Computed values

crystal  case  theory  remark  segregation energy from a substitutional site in bulk Ru (negative if bound) [eV]
Co in hcp Ru at the symmetric tilt grain boundary with boundary plane (11-23) and rotation axis [1-100]  X_Ru substitutional at the GB, distance to GB plane 3.1 Å, one X atom per 0.83 nm²  r²SCAN  this method missed its lab check  -0.17